With r2SCAN, we obtain for ScCu₈Au₃ [#156] a shortest Cu–Cu bond length of 2.41 Å, a d_NN(Cu–Au) of 2.81 Å and a d_NN(Sc–Cu) of 2.84 Å. Calculations on Ba₂BiIrO₆ [#225] with r2SCAN yield a d_NN(Ir–O) of 1.97 Å, a d_NN(Bi–O) of 2.28 Å and a d_NN(Ba–O) of 3.01 Å. Calculations on Sc₃Cu₄Ge₂Si₂ [#71] with r2SCAN yield a d_NN(Cu–Si) of 2.40 Å, a d_NN(Cu–Ge) of 2.44 Å, a d_NN(Sc–Ge) of 2.79 Å and a d_NN(Sc–Si) of 2.85 Å. Calculations on NpO₂(CO₃) [#44] with r2SCAN+rVV10 yield a d_NN(C–O) of 1.27 Å and a d_NN(Np–O) of 1.74 Å. Calculations on CsCuMnSe2 [Cmme] with r2SCAN+rVV10 yield a d_NN(Cu–Se) of 2.27 Å, a d_NN(Mn–Se) of 2.53 Å and a d_NN(Cs–Se) of 3.63 Å. With r2SCAN, we obtain for Hf₂Pt₉Zn [#123] a shortest Pt–Pt bond length of 2.77 Å, a d_NN(Pt–Zn) of 2.77 Å and a d_NN(Hf–Pt) of 2.78 Å. Calculations on RbNpSbO₆ [#74] with r2SCAN+U yield a d_NN(Sb–O) of 1.96 Å, a d_NN(Np–O) of 2.04 Å and a d_NN(Rb–O) of 3.03 Å. With r2SCAN, we obtain for Ta3Fe2Ru [P4/mmm] a d_NN(Ta–Fe) of 2.63 Å and a d_NN(Ta–Ru) of 2.73 Å. Calculations on CrNi₂Ru [#59] with r2SCAN yield a shortest Ni–Ni bond length of 2.49 Å, a d_NN(Cr–Ni) of 2.54 Å and a d_NN(Cr–Ru) of 2.54 Å. Calculations on Cs₂NpI₄Cl₂ [#12] with r2SCAN+rVV10 yield a d_NN(Np–Cl) of 2.57 Å, a d_NN(Np–I) of 3.01 Å and a d_NN(Cs–Cl) of 3.53 Å. Calculations on ScHf₂Ga₉ [#123] with r2SCAN yield a shortest Ga–Ga bond length of 2.87 Å, a d_NN(Hf–Ga) of 2.87 Å and a d_NN(Sc–Ga) of 2.87 Å. With r2SCAN+U+rVV10, we obtain for KMnBr₄ [#2] a d_NN(Mn–Br) of 2.46 Å and a d_NN(K–Br) of 3.22 Å. Calculations on KPb₂TiBr₈ [#2] with r2SCAN+U+rVV10 yield a d_NN(Ti–Br) of 2.57 Å, a d_NN(Pb–Br) of 2.84 Å and a d_NN(K–Br) of 3.27 Å. Calculations on Ba₂AgPaS₅ [#36] with r2SCAN+rVV10 yield a d_NN(Ag–S) of 2.45 Å, a d_NN(Pa–S) of 2.55 Å and a d_NN(Ba–S) of 3.02 Å. Calculations on Na₃Pb₂NpS₆ [#12] with r2SCAN yield a d_NN(Np–S) of 2.60 Å, a d_NN(Na–S) of 2.85 Å and a d_NN(Pb–S) of 2.93 Å. With r2SCAN, we obtain for Sc₃AgN [#140] a d_NN(Sc–N) of 2.23 Å and a d_NN(Sc–Ag) of 2.85 Å. Calculations on Cs₃Fe₂F₉ [#194] with r2SCAN+U yield a d_NN(Fe–F) of 1.87 Å and a d_NN(Cs–F) of 3.06 Å. With r2SCAN, we obtain for MgMn4Pd5 [Pmmm] a d_NN(Mn–Pd) of 2.70 Å and a d_NN(Mg–Pd) of 2.75 Å. Calculations on K3Cd2ZnF9 [P-3m1] with r2SCAN yield a d_NN(Zn–F) of 2.02 Å, a d_NN(Cd–F) of 2.19 Å and a d_NN(K–F) of 3.01 Å. Calculations on K₆Na₃AlSb₄ [#194] with r2SCAN+rVV10 yield a d_NN(Al–Sb) of 2.61 Å, a d_NN(Na–Sb) of 3.31 Å and a d_NN(K–Na) of 3.44 Å. With r2SCAN, we obtain for Pd4GaAl3 [R-3m] a d_NN(Pd–Al) of 2.62 Å and a d_NN(Pd–Ga) of 2.65 Å. With r2SCAN, we obtain for NbSb₃O₈ [#7] a d_NN(Nb–O) of 1.89 Å and a d_NN(Sb–O) of 1.94 Å. With r2SCAN+U, we obtain for Gd2Cu(SO4)2(TeO3)2 [P-1] a d_NN(S–O) of 1.46 Å, a d_NN(Te–O) of 1.89 Å, a d_NN(Cu–O) of 1.94 Å and a d_NN(Gd–O) of 2.31 Å. Calculations on Pt₃TeS₈ [#166] with r2SCAN+rVV10 yield a d_NN(Pt–S) of 2.40 Å and a d_NN(Te–S) of 2.63 Å. Calculations on Sr2BiSnSe5 [Cmc21] with r2SCAN+rVV10 yield a d_NN(Sn–Se) of 2.56 Å, a d_NN(Bi–Se) of 2.73 Å and a d_NN(Sr–Se) of 3.14 Å. With r2SCAN, we obtain for ZrRu₂P₂ [#139] a shortest P–P bond length of 2.23 Å, a d_NN(Ru–P) of 2.32 Å and a d_NN(Zr–P) of 3.01 Å. Calculations on MgMnCu4Al2 [I41/amd] with r2SCAN yield a d_NN(Mn–Cu) of 2.56 Å, a d_NN(Cu–Al) of 2.57 Å and a d_NN(Mg–Cu) of 2.62 Å. With r2SCAN+U, we obtain for VOF (vanadium(III) oxyfluoride) [#62] a d_NN(V–O) of 1.99 Å and a d_NN(V–F) of 2.12 Å. With r2SCAN+rVV10, we obtain for Li₂TlVSe₄ [#121] a d_NN(V–Se) of 2.28 Å, a d_NN(Li–Se) of 2.62 Å and a d_NN(Tl–Se) of 3.29 Å. Calculations on VMo₂Rh₉ [#123] with r2SCAN yield a shortest Rh–Rh bond length of 2.68 Å, a d_NN(V–Rh) of 2.68 Å and a d_NN(Mo–Rh) of 2.69 Å. With r2SCAN+rVV10, we obtain for OsOF₅ (osmium oxide pentafluoride) [#62] a d_NN(Os–O) of 1.66 Å and a d_NN(Os–F) of 1.85 Å. Calculations on Ba₇Au₃ [#186] with r2SCAN yield a d_NN(Ba–Au) of 3.28 Å.